| compound | symmetry | case | method | remark | result |
|---|---|---|---|---|---|
| GdCo2Ga2 | I4/mmm | (103) surface | r2SCAN meta-GGA | - | work function φ 4.3 eV |
| barium tantalum gallium nitride BaTa3GaN | P21, #4 | - | r2SCAN meta-GGA | - | formation energy per atom -0.6 eV atom⁻¹ |
| Rb5Li5CdMn4Se10 | Cm | - | HSE06 hybrid DFT | - | calculated band-gap energy 2.9 eV |
| manganese rhodium zirconium oxide MnRhZrO5 | R3m, #160 | - | r2SCAN+U | the magnetic order is undecided | magnetic moment 0.6 Bohr magnetons per atom |
| IrO5Sb2 | P21/c, #14 | - | r2SCAN+rVV10 | - | formation energy per atom -1.3 eV atom⁻¹ |
| HfTiCrMn3 | R-3m | - | PBEsol+DMFT at 600 K with a fixed double counting, paramagnetic | - | paramagnetic DMFT band gap 0.0 eV; mass renormalisation factor within DMFT 2.00; electronic specific heat coefficient γ per formula unit from dynamical mean-field theory 45.0 mJ/(mol K²); largest DMFT instantaneous local moment m_inst along the spin quantisation axis 2.32 Bohr magnetons; largest screened local moment along one axis from paramagnetic DMFT 1.00 Bohr magnetons |
| Cr-Au-Al compound CrAuAl2 | Cmmm, #65 | - | r2SCAN meta-GGA | - | atomic volume 17 Å³ per atom |
| yttrium boride YB4 | P4/mbm, #127 | - | r2SCAN meta-GGA | - | magnetic moment 0.0 Bohr magnetons per atom |
| Fe-Ru-Al compound Fe2Ru3Al | Cmmm, #65 | - | r2SCAN meta-GGA | - | volumetric mass density 9.36 g/cm3; signed distance to the hull of all other phases (positive above) 20 meV atom⁻¹; cohesive energy E_c 5.54 eV atom⁻¹; density of states at the Fermi level 0.62 per eV per atom |
| lutetium chromium molybdenum nitride Lu2Cr6MoN9 | R-3, #148 | - | HSE06 hybrid DFT | - | volumetric mass density 8.22 g/cm3; signed distance to the hull of all other phases (positive above) 81 meV atom⁻¹ |
| yttrium cobalt silicide YCo3Si | P4/nmm, #129 | - | r2SCAN meta-GGA | - | maximum local moment m_max 2.21 Bohr magnetons; μ_0M 0.87 T; spin polarization ratio at the Fermi energy (absolute value) 24 %; energetic preference for ferromagnetism over the lowest-lying alternative ordering 8 meV per magnetic atom |
| titanium molybdenum fluoride TiMoF8 | P-3, #147 | - | r2SCAN+U+rVV10 | - | modulus of elasticity in shear 13 GPa; elastic modulus 33 GPa |
| gold scandium telluride AuScTe3 | Cmcm, #63 | - | r2SCAN+rVV10 | - | magnetic moment 0.0 Bohr magnetons per atom |
| manganese cobalt germanide Mn9CoGe4 | I222, #23 | (100) facet | r2SCAN meta-GGA | - | E_surf 1.4 J m-2 |
| Ag3RuS8 | P2/m | - | optB86b-vdW | - | magnetic moment 0.0 Bohr magnetons per atom |
| Hf-Fe-Co compound HfFe7Co8 | Pm-3m, #221 | - | r2SCAN meta-GGA | - | maximum local moment m_max 3.13 Bohr magnetons; μ_0M 2.10 T; spin polarization ratio at the Fermi energy (absolute value) 21 %; energetic preference for ferromagnetism over the lowest-lying alternative ordering 152 meV per magnetic atom |
| manganese vanadium oxide Mn2VO5 | C2/c, #15 | - | HSE06 hybrid DFT | - | formation energy per atom -2.2 eV atom⁻¹ |
| Hf-In compound HfIn | C2/c, #15 | spin polarisation off | r2SCAN meta-GGA | - | atomic volume 22 Å³ per atom |
| barium titanium telluride Ba2Ti2Te5 | P2/c, #13 | - | r2SCAN meta-GGA | the magnetic order is undecided | maximum local moment m_max 1.37 Bohr magnetons; μ_0M 0.07 T; spin polarization ratio at the Fermi energy (absolute value) 84 %; energetic preference for ferromagnetism over the lowest-lying alternative ordering 0.0 meV per magnetic atom |
| Mg-Ti-Nb compound MgTiNb2 | P4/nmm, #129 | - | r2SCAN meta-GGA | - | maximum local moment m_max 0.96 Bohr magnetons; μ_0M 0.00 T; spin polarization ratio at the Fermi energy (absolute value) 0.00 %; energetic preference for ferromagnetism over the lowest-lying alternative ordering -17 meV per magnetic atom |
| Ti-V-Mn compound Ti2VMn | Fm-3m, #225 | - | revTPSS | - | maximum local moment m_max 1.56 Bohr magnetons; μ_0M 0.00 T; spin polarization ratio at the Fermi energy (absolute value) 0.00 %; energetic preference for ferromagnetism over the lowest-lying alternative ordering -29 meV per magnetic atom |
| hafnium ruthenium selenide HfRu2Se6 | P63/mcm, #193 | - | r2SCAN+rVV10 | - | volumetric mass density 7.22 g/cm3; signed distance to the hull of all other phases (positive above) 195 meV atom⁻¹; cohesive energy E_c 4.72 eV atom⁻¹; density of states at the Fermi level 0.43 per eV per atom |
| cobalt gallium tantalum sulfide CoGaTaS5 | P3m1, #156 | - | r2SCAN+rVV10 | the magnetic order is undecided | maximum local moment m_max 0.31 Bohr magnetons; μ_0M 0.05 T; spin polarization ratio at the Fermi energy (absolute value) 65 %; energetic preference for ferromagnetism over the lowest-lying alternative ordering 0.0 meV per magnetic atom |
| ZnTi2GeS6 | Pna21 | - | r2SCAN+rVV10 | - | volumetric mass density 3.65 g/cm3; signed distance to the hull of all other phases (positive above) 92 meV atom⁻¹; cohesive energy E_c 4.48 eV atom⁻¹ |